Computed values

| compound | system | theory | remark | result |
|---|---|---|---|---|
| In2O3 with an amorphous structure | In atom (neighbours O at 2.14, 2.15, 2.17, 2.20 and 2.20 Å; nearest metal In at 3.12 Å; 2.14 Å from the defect) at an O vacancy (charge +2; the missing O was bonded to 3 In; nearest metals In at 2.1 Å, In at 2.5 Å, In at 3.3 Å, In at 3.4 Å and In at 3.5 Å) | r²SCAN | not checked against measurements; a learned potential made the glass; includes a lasting rearrangement of the glass; without the cell's charged background, about 0.2 eV higher per unit of positive charge; with the core hole its sign may differ | In 1s binding energy shift in the initial-state approximation, relative to the In mean in the pristine film 0.85 eV; initial-state ΔBE(In 1s) vs. the same atom without the defect 0.85 eV |
| bare Cu(100) | full inhibitor layer of aniline (bound by aniline → C6H6N* + ½ H2), 1.01 nm² cell, 3.9 molecules per nm² | r2SCAN+rVV10 | - | work function φ 3.80 eV |
| tetragonal (P42/nmc) Hf0.5Zr0.5O2 with Al on 6.25% of the cation sites, Gd on 6.25% of the cation sites and compensating vacancies on 3.12% of the O sites | stress-free, one quasi-random Hf14Zr14Al2Gd2O62 cell | r2SCAN+rVV10 | not checked against measurements; the tetragonal cell is distorted, and is tetragonal only on average | short lattice constant of the pseudocubic cell 5.095 angstrom; middle pseudocubic lattice parameter 5.100 angstrom; longest pseudocubic axis 5.154 angstrom |
| decomposition of surface-bound Ti(CH3)Cl to surface-bound TiCl and CH3 on silicon-terminated C54-TiSi2(111) | - | RPBE//rev-vdW-DF2 | this method puts whole depositions too far uphill | ΔE_rxn (species adsorbed separately) -0.45 eV |
| low-density a-InGaZnO4 (ρ = 5.53 g/cm³) | O vacancy (charge +1; the missing O was bonded to 2 In and 1 Zn; nearest metals In at 2.1 Å, In at 2.1 Å, Zn at 2.7 Å, Zn at 3.6 Å and Zn at 3.7 Å) | LAK on r2SCAN geometries | not checked against measurements; a learned potential made the glass; it may ionize in a larger cell; this form is never the stable one in HSE06 | square root of the second central moment of the full EPR spectrum due to In, Ga and H hyperfine interactions 284.8 mT; standard deviation of the full EPR spectrum due to In, Ga and H hyperfine splittings excluding the largest-contributing nucleus 151.2 mT; normalized participation ratio of the spin density (~170-atom cell) 0.062 |
| aqueous-phase Si–O bond scission in the SiO2 model cluster Si(OH)2F-OSiH3 by H2O with the assistance of F⁻ | associative pathway, 3 additional explicit waters, etchant concentration 1 mol/L | r2SCAN-D4/SMD//B3LYP-D4 | this method missed its lab check; the change with temperature is unreliable | decadic logarithm of the Eyring–Polanyi rate per bond in s⁻¹ at 80 °C with etchant at 1 mol dm⁻³ 6.2 |
| CCHCHCO(a) → CHCHC(a) + CO(a) on the iridium (211) surface | - | optB88-vdW//rev-vdW-DF2 | not checked against measurements | ΔE_rxn (species adsorbed separately) -1.18 eV |
| gas-phase dissociative electron attachment e⁻ + CuCp(OH2) → Cu(OH2) + Cp⁻ | - | r2SCAN-D4//ωB97X-D3(BJ) | not checked against measurements | Eth (thermochemical, 0 K) 1.24 eV |
| CH3CHCH2* dissociation to CH3CHCH* + H* at the (110) surface of molybdenum | - | harmonic transition-state theory on RPBE//rev-vdW-DF2 | - | log10 of the forward rate coefficient in s⁻¹ at 200 °C 10.0; log10 of the forward rate coefficient in s⁻¹ at 300 °C 10.6; log10 of the forward rate coefficient in s⁻¹ at 400 °C 11.0; log10 of the reverse rate coefficient in s⁻¹ per surface site at 300 °C, for unit coverages of the reacting species 5.1; log₁₀ of the surface reaction probability per collision from the gas phase at 300 °C -0.8 |
| chromium–lead neutral-atom pair in isolation | spin-polarized (unrestricted), lowest state found | scalar-relativistic r2SCAN | - | difference between the numbers of majority- and minority-spin electrons at 0.8 Å 0.00; difference between the numbers of majority- and minority-spin electrons at 0.9 Å 0.00 |
| La-W co-doped m-ZrO2 (P21/c), 6.25 cat% La and 3.12 cat% W | unstressed, disorder represented by a single Zr29La2WO64 quasirandom cell | r2SCAN+rVV10 | - | monoclinic angle β 98.7 deg; V per cation 35.61 Å^3 |
| gaseous Ir(MeCp)(chd) | name: (1,3-cyclohexadiene)(methylcyclopentadienyl)iridium | B2GP-PLYP-D3(BJ)//ωB97X-D3(BJ) | not checked against measurements; the ion is at best metastable | adiabatic electron affinity (rearranged anion) -0.94 eV; vertical detachment energy of the rearranged negative ion 1.20 eV |
| tricarbonyl(1,3-cyclohexadiene)ruthenium adsorbed on bare β-Mo2N(001) | intact molecule, surface coverage 0.69 nm^-2 | r2SCAN+rVV10 | the surface is metastable, as it has a lower form; at best metastable, as a reacted form is lower in r2SCAN+rVV10 | adsorbate charge state from Bader charge analysis (net charge, electron gain negative) -2.19 e; adsorbate-induced work-function shift, Δφ -0.06 eV |
| bare W(100) | one impact of a neutral 25 eV He atom, incident along the normal, on a line that passes 0.19 Å from W 1.5 Å below the top and 0.21 Å from W 4.7 Å below the top, slab at 0 K, depths below the host's highest atom, negative above it | r2SCAN molecular dynamics | one trajectory, not a mean | projectile depth at 0.4 fs -2.82 angstrom; projectile depth at 2.3 fs -2.17 angstrom; projectile depth at 4.1 fs -1.52 angstrom; projectile depth at 6.1 fs -0.87 angstrom; projectile depth at 8.1 fs -0.23 angstrom; projectile depth at 10.3 fs 0.41 angstrom |
| a-Al2O3 with a surface OH coverage of 7.2 per nm² | reaction Mo(CO)6 → Mo(CO)5* + CO at a full inhibitor layer of hexafluoroacetylacetone (enol) (bound by Hhfac + OH* → C5HO2F6* + H2O; 2.7 per nm²), less one molecule per cell,, cell footprint 1.11 nm² | optB88-vdW//r2SCAN+rVV10 | not checked against measurements; one patch of a glass that a learned potential made; the slab has a lower form | reaction energy to the adsorbed products, relative to the separated reactants 0.96 eV; overall energy change of reaction from isolated reactants to isolated products 0.80 eV |
| Ga dangling bond (backed by three N) with added Cl near the interface of Al2O3 on Al0.25Ga0.75N(0001) | d = 0.8 Å into Al0.25Ga0.75N, interface 1: Ga-polar Al0.25Ga0.75N(0001)/Al2O3 | HISS | one site in one model; a metastable level in HSE06; a lower structure may be missing; the same calculation in HSE06 missed its lab check | thermodynamic charge transition level ε(+1/0) referenced to the Al0.25Ga0.75N valence band maximum 0.36 eV |